GaAlAsP (space group Pc) (2 + 2 superlattice) was studied in GGA-PBEsol, where its CBM effective mass equals 0.11 m0.